Computed values

compound	case	method	remark	result
hydroxylated α-cristobalite SiO2(101) (single silanols, 4.9 OH/nm²)	reaction O-Sn(NMe2)3* + H2 → O-SnH(NMe2)2* + HNMe2 (co-reactant's ligand exchange; following O-H* + Sn(NMe2)4 → O-Sn(NMe2)3* + HNMe2; the grafted Sn is bonded to one O of the surface), slab area 1.63 nm² per cell	HSE06-D3(BJ)//r2SCAN+rVV10	-	energy of the slab's lowest unoccupied state relative to the vacuum level after reaction and removal of any gas-phase product -0.99 eV
aminated monoclinic HfO2(001), with 3.8 bridging NH2 and 3.8 bridging OH per nm²	band of the rock of CH3 bonded to Si (mixed with the antisymmetric Si-C stretch of CH3 bonded to Si; the 2nd highest in wavenumber of 3 such; 2 modes per cell) at the reacting site after the step N-H* + SiMe3(NMe2) → N-SiMe3* + HNMe2, 1.1 nm² cell	r2SCAN+rVV10	the product may have lower forms	portion of the band attributable to the stated motion 64 %
Ru GB diffusion in fcc Ir (along the Σ3(111)[1-10] STGB)	-	r²SCAN	this method missed its lab check; not relaxed in its magnetic state	segregation energy referenced to the solute's lowest-energy site in bulk Ir (negative values favor segregation) -0.03 eV
monoclinic ZrO2	C-Ga pair (CO–GaZr), charge +2, spin 1/2, on the O site with 3 Zr at a mean 2.09 Å, about C1 symmetry, nucleus: Zr with 7 O at 2.05 to 2.30 Å, 3.47 Å from the atom with the most spin	PBEsol on HSE06 geometries	the isotropic part is numerically unsure by about 3 MHz; the isotropic part lacks core polarization	isotropic component of the ⁹¹Zr hyperfine tensor -13.0 MHz
ZnO	Ir dopant on a Zn site (IrZn), N↑ − N↓ equivalent to 1 μB at q = +2 and 2 μB at q = +1	HSE	such barriers missed their lab check, and real ones can be far lower	classical electron trapping barrier from configuration-coordinate potential energy curves, defect charge +2 before capture 0.00 eV; Marcus barrier for electron capture in charge state +2 0.00 eV; classical activation energy for hole capture at charge +1, from the CC diagram 0.07 eV; Marcus barrier for valence-band hole capture by the +1 charge state 0.05 eV
bare α-Al2O3(0001)	reaction SiH2(NEt2)2 → SiH2(NEt2)* + NEt2* (dissociative adsorption), slab area 1.37 nm² per cell	HSE06-D3(BJ)//r2SCAN+rVV10	-	calculated E_LUMO − E_HOMO of the thin slab before the step (surface states counted) 6.16 eV; vacuum-referenced highest occupied level of the unreacted slab -7.43 eV; E_LUMO − E_vac of the slab before reaction -1.27 eV; calculated band gap of the thin slab with adsorbed products (surface states included) 3.25 eV
fourth transition state in the aqueous cleavage of the Si-N bond of Si(NHSiH3)(NH2)2-NH2 (a cluster model of silicon nitride) by HF with HCl	3 further explicit waters, etchant at 1 mol/L, its parts already together, associative path; at this point: Si-F forms	ωB97M-V/SMD//B3LYP-D4	-	bond order (Wiberg) of the Si–N linkage to the departing fragment 0.52; IAO-derived charge of the silicon center 1.77 e; IAO charge on the leaving N -0.77 e; Si-F Wiberg bond order (forming bond) 0.07
magnesium diffusion along the (10-11)[1-210] symmetric tilt grain boundary in hexagonal close-packed ruthenium	-	RPBE	the same calculation in r2SCAN missed its lab check	diffusion barrier of the Mg_RuV_Ru pair along [1-210] 1.88 eV; diffusion barrier of the Mg_RuV_Ru pair along [10-1-2] 2.52 eV